formula; symmetry; case; method; remark; result
low-density a-InGaZnO4 (ρ = 5.53 g/cm³); -; "O atom (bonded to 2 In and 1 Ga; 2.87 Å from the defect) at an O vacancy holding one H (charge -1; as H on metal; the missing O was bonded to 1 In and 2 Ga; nearest metals Ga at 1.6 Å, In at 2.1 Å, Ga at 2.5 Å, Zn at 3.4 Å and In at 3.5 Å)"; LAK on r2SCAN geometries; "such values missed their lab check; a learned potential made the glass; metals trap two of the electrons, and in HSE06 such forms are almost never as stable as charge +1; includes a lasting rearrangement of the glass"; ¹⁷O quadrupolar coupling constant C_Q 4.44 MHz
ordered Ge0.25Si0.75; No. 115; sodium interstitial defect, an ordered alloy, with the pure elements as reservoirs; r2SCAN with HSE06 band edges; "a lower state may be missing; not checked against measurements"; "formation energy ΔEf with the Fermi level at the center of the bandgap 1.30 eV; energetically most favorable charge state, Fermi level halfway between VBM and CBM 1 e"
amorphous Ga-Zn mixed oxide with a molar Ga-to-Zn ratio of 5:1; -; O atom (bonded to 3 Ga and 1 Zn at 1.95 to 2.21 Å), defect-free, quenched sample 1; r2SCAN with semicore states; "such values missed their lab check; a learned potential made the glass"; ¹⁷O quadrupolar coupling constant C_Q 3.27 MHz
gas-phase reaction SiCl3OCH(CH3)2 → SiCl3OCHCH3 + CH3; -; -; ωB97M(2)//PBE0-D3(BJ); not checked against measurements; heat of reaction, ΔH, at 298 K 380.4 kJ mol⁻¹
α-quartz SiO2(0001) with a geminal silanol surface concentration of 9.7 × 10¹⁴ cm⁻²; -; "surface O atom (bonded to H, and to C of the adsorbate; accepting an H bond from O, donating an H bond to O; 0.7 Å above the adsorbate-free surface's top heavy atom) beside reacted CF2 (turned into CHF2O (with OH from the slab, on Si)), coverage 0.70 per nm²"; PBEsol ΔSCF on r2SCAN+rVV10 geometries; "its lab check passed, but had no case like this; other products may be lower"; "O 1s core-level binding energy (CLBE, from the surface's pre-adsorption vacuum level, aligned to one measured peak) 539.07 eV; binding energy offset of the oxygen 1s photoemission peak from the substrate's own peak 1.09 eV"
vacuum-separated HfO2 (011) slab containing 8 cation layers and constructed from the monoclinic structure (space group P21/c); -; at -1.5% biaxial strain, bare; HSE06 on r2SCAN+rVV10 geometries; "not checked against measurements; the k-mesh can miss a band edge"; EA (bulk band edge, mean of both faces) 2.16 eV
gaseous disilazane⁺; -; doublet, cation of: disilazane; ωB97X-D3(BJ); -; "minimum Si-H bond length 1.471 angstrom; r_max(Si–H) 1.480 angstrom; distance between bonded silicon and nitrogen atoms 1.827 angstrom; distance between bonded nitrogen and hydrogen atoms 1.023 angstrom"
the aqueous oxidation of the Si-Si bond of Si(GeH3)2(OH)-SiH3 (a cluster model of SiGe) by H2O2; -; 3 further explicit waters, etchant at 1 mol/L, multistep oxidation; ωB97M-V/SMD//B3LYP-D4; "this method missed its lab check; in ωB97M-V/SMD it lies below a neighboring minimum, so is no barrier from that side"; ΔG‡(TS1) vs. separated reactants (Si–O formation + H transfer, 25 °C) 73.2 kJ mol⁻¹
GaN; -; gallium monovacancy complexed with a nitrogen monovacancy, net spin 2 μB at charge +2 and 1 μB at charge +1; HISS; such values missed their lab check; "FWHM at 0 K of the luminescence from electron capture by a centre of charge +2 0.44 eV; full width at half maximum of the emission band at 0 K for hole capture at charge +1 0.42 eV"
Si-doped InAs (F-43m, 6.6×10²⁰ cm⁻³, 3.7% of As sites substituted); -; periodic array of neutral dopants, at the undoped r2SCAN+rVV10 lattice, no spin-orbit coupling; HSE06 on r2SCAN geometries; not checked against measurements; penetration of the Fermi level into the valence band of the impurity-free host with as many holes in a uniform negative background 0.218 eV
L12 NbRu3; Pm-3m; -; GGA-PBEsol; not checked against measurements; "Sharvin conductance per unit area through the (001) plane 1.55 ×10¹⁵ S/m²; Sharvin conductance per unit area through the (110) plane 1.55 ×10¹⁵ S/m²; Sharvin conductance per unit area through the (111) plane 1.57 ×10¹⁵ S/m²; mean ballistic G/A, averaged over all planes 1.57 ×10¹⁵ S/m²"
Mo(110) (clean surface); -; "Al atom (in C4H10Al; bonded to 2 C, and to 4 Mo of the surface) of reacted AlEt3 (split into C4H10Al (on Mo) and C2H5 (on Mo)), coverage 0.89 per nm²"; RPBE ΔSCF on r2SCAN+rVV10 geometries; "its lab check passed, but had no case like this; its calibration, in a metal, may not carry over; other products may be lower"; Al 2p3/2 binding energy (referenced to the Fermi level, calibrated to one measured line) 72.20 eV
CaNi2Ge2; No. 139; -; PBEsol + Boltzmann transport; the same calculation in r2SCAN missed its lab check; "phonon-limited electrical resistivity along a at 295 K 18.6 uOhm cm; ρph along the c axis at 295 K 15.3 uOhm cm; orientationally averaged phonon-limited resistivity at 295 K 17.4 uOhm cm"
reaction Me-amd* → CH3NC(CH3)NCH2* + H* on Al-terminated θ-CuAl2(001); -; Me-amd: N,N'-dimethylacetamidinate; optB88-vdW//rev-vdW-DF2; the same calculation in rev-vdW-DF2 missed its lab check; energy barrier for the surface reaction from the adsorbed initial state 1.05 eV
amorphous Al2O3 on amorphous In3GaZn2O8; -; "In atom (bonded to 5 O at 2.06 to 2.27 Å; 3.3 Å from the defect's centre; 6.6 Å into the amorphous In3GaZn2O8 from the interface) at an O vacancy with added 2 H (charge +2; 6.0 Å into the amorphous In3GaZn2O8 from the interface) in a stack"; r2SCAN ΔSCF on HSE06 geometries; "atoms' shifts narrowly missed their lab check; one small model of the interface; includes a wider rearrangement of the stack; the passivant doesn't stay bonded at the defect"; XPS binding-energy shift of In 3d from the same atom's defect-free value 1.21 eV
gas-phase reaction SnCl2(NH2)2 → SnCl(NH2)2 + Cl; -; -; a collision-limit estimate on ωB97M-V//PBE0-D3(BJ); not checked against measurements; "upper-bound log10 k(p→∞) at 200 °C, with k in s⁻¹ -23.6; upper-bound log10 k(p→∞) at 300 °C, with k in s⁻¹ -16.5; upper-bound log10 k(p→∞) at 400 °C, with k in s⁻¹ -11.5"
non-crystalline In–Ga–Zn oxide with [In]:[Ga]:[Zn] = 2:1:2; -; "In atom (bonded to 5 O; 2.86 Å from the defect) at interstitial H (charge -1; as a hydroxyl; nearest metals In at 2.6 Å, Zn at 2.7 Å, In at 2.7 Å, In at 2.7 Å and In at 2.8 Å)"; r²SCAN; "such values missed their lab check, which had only other elements; a learned potential made the glass; it may ionize in a larger cell; metals trap two of the electrons, and in HSE06 such forms are almost never as stable as charge +1; includes a lasting rearrangement of the glass"; "¹¹⁵In C_Q 303 MHz; electric-field-gradient (EFG) asymmetry η 0.21"
Cu; No. 225; substitutional-interstitial Ru-N pair (Ru on the Cu site), 108-site supercell; r²SCAN; not checked against measurements; maximum binding energy among the configurations examined (attraction positive) 0.615 eV
CN adsorbate layer on Si-terminated IrSi(011), indexed with b < a < c; -; 1.57 nm² cell; r2SCAN+rVV10//rev-vdW-DF2; not checked against measurements; "average formation energy per adsorbate at a coverage of 0.6 nm⁻², relative to gas-phase CH4, NH3 and H2 2.66 eV; average formation energy per adsorbate at a coverage of 2.5 nm⁻², relative to gas-phase CH4, NH3 and H2 2.66 eV; average formation energy per adsorbate at a coverage of 5.1 nm⁻², relative to gas-phase CH4, NH3 and H2 2.74 eV; average formation energy per adsorbate at a coverage of 10.2 nm⁻², relative to gas-phase CH4, NH3 and H2 3.00 eV"
Si; -; indium substitutional complexed with a tin substitutional, charge 0, spin 1/2, about C3v symmetry, nucleus: Si with 4 Si at 2.35 to 2.36 Å, 5.86 Å from the atom with the most spin, mean of 3 alike; PBEsol on HSE06 geometries; -; Voronoi spin population of the atom 0.014 electrons
a-Al2O3 (7.2 OH/nm²); -; "reaction Mo(cht)(CO)3 → Mo(cht)(CO)2* + CO (Mo(cht)(CO)3 = tricarbonyl(cycloheptatriene)molybdenum) at a full inhibitor layer of ethanol (bound by EtOH + OH* → C2H5O* + H2O; 5.4 per nm²), less one molecule per cell,, 1.11 nm² cell, gas at 10 Pa"; transition-state theory on ωB97M-V//r2SCAN+rVV10; "not checked against measurements; from a constrained structure, not a true saddle; one patch of a glass that a learned potential made; the slab has a lower form; with estimated vibrations"; log10 k_fwd (k_fwd in s⁻¹, adsorbed reactant) at 250 °C -16.0
interstitial H at the coincidence interface of tetragonal MoSi2(110) with Ru(0001); -; one solute atom per 1.24 nm², matched at 7:19 surface cells, rotated by 4.2°, Ru strained by 1.6% and 1.3%; r²SCAN; "not checked against measurements; an idealized interface, with no sites tried inside the Ru"; interstitial segregation energy from bulk MoSi2 at the lowest-energy segregation site (negative if exothermic) -1.05 eV
Al3Hf; No. 139; chlorine on the aluminum site, the 2b Al site, D022 structure; r²SCAN; -; "relaxation volume V_rel calculated with a supercell of 256 lattice sites 1.5 Å^3; d_min(defect–Hf) 2.62 angstrom; Q_Bader(Cl), defect atom -0.98 e"
MoF5* + SiH3* -> MoF4* + SiH3F* on Si-terminated tetragonal MoSi2 (112); -; -; harmonic transition-state theory on rev-vdW-DF2; "this method missed its lab check on barriers; no saddle, as the path falls straight to the products; further bonds break past the saddle"; "log10 of the site-normalized forward rate constant in s⁻¹ at unit coverages, 200 °C 6.8; log10 of the site-normalized forward rate constant in s⁻¹ at unit coverages, 300 °C 7.6; log10 of the site-normalized forward rate constant in s⁻¹ at unit coverages, 400 °C 8.2; log₁₀(k_−1/s⁻¹), reverse step, per site with θ = 1 for each reacting adsorbate, T = 300 °C 8.1"
LaNiSi; No. 109; r2SCAN structure; LAK + Boltzmann transport with a constant mean free path; "the same calculation in r2SCAN missed its lab check; a component's sign depends on the scattering that is assumed"; "ordinary RH (B ∥ a, B → 0, 295 K) 3.11 ×10⁻¹⁰ m³/C; weak-field ordinary Hall constant at 295 K for a c-axis field (positive if hole-like) -0.550 ×10⁻¹⁰ m³/C; 295 K ordinary Hall coeff. (low field, avg. over directions, − for electrons, + for holes) 1.89 ×10⁻¹⁰ m³/C"
Σ33 (225)[1-10] symmetric tilt grain boundary in fcc Au; -; -; r2SCAN + Landauer transport; "this method missed its lab check; may include another fault beside the boundary; a lower structure may exist; may depend on the cell's size; the boundary changed form in its last relaxation"; "area-normalized resistance 0.137 fΩ m²; mean probability of electron backscattering at the interface 10.7 %; G/A (Landauer) 0.7800 ×10¹⁵ S/m²"
the reaction Ru(C6H6)(chd)* → Ru(C6H6)* + chd* on Ru(0001); -; chd: 1,3-cyclohexadiene; RPBE//rev-vdW-DF2; this method puts whole depositions too far uphill; ΔE_rxn (species adsorbed separately) -1.73 eV
non-crystalline In–Ga–Zn oxide with [In]:[Ga]:[Zn] = 1:2:1; -; O atom (bonded to 2 Ga and 1 Zn at 1.85 to 1.96 Å), defect-free, quenched sample 3; r²SCAN; "such values missed their lab check; a learned potential made the glass"; "¹⁷O quadrupolar coupling constant C_Q 6.13 MHz; electric-field-gradient (EFG) asymmetry η 0.56"
gas-phase formation of GaClF2 and HF from GaF3 and HCl by protonolysis; -; -; r2SCAN-D4//ωB97X-D3(BJ); -; reaction enthalpy ΔHr (298 K) -31.4 kJ mol⁻¹
gaseous Co(CO)(NO)(PH3); -; name: carbonyl(nitrosyl)(phosphine)cobalt; ωB97M-V//ωB97X-D3(BJ); "not checked against measurements; unsure, as CCSD(T) disagrees; spin-contaminated"; negative-ion vertical detachment energy 1.34 eV
BH2OC(CF3)(CHC(CF3)(O))* → BHOC(CF3)(CHC(CF3)(O))* + H* on Ir(211); -; -; r2SCAN+rVV10//rev-vdW-DF2; "the same calculation in rev-vdW-DF2 missed its lab check; the barrier may be far too high, as the path may not begin at the reactant's lowest pose"; apparent activation energy relative to the gas-phase reactant -3.07 eV
4H-SiC; P63mc; Se on C's site, 4H polytype, hexagonal (h) C site, charge +2, no free-carrier scattering, 1e20 defects/cm³, 300 K, relaxation-time approximation; PBEsol (partly with r2SCAN force constants) + T-matrix and Boltzmann transport; "the same calculation in r2SCAN missed its lab check on dopants that give free carriers; the defect's scattering is probably a little low"; "ν at 50% cumulative κL 2.6 THz; MFP at the 50% point of the phonon thermal conductivity accumulation function 1500 nm"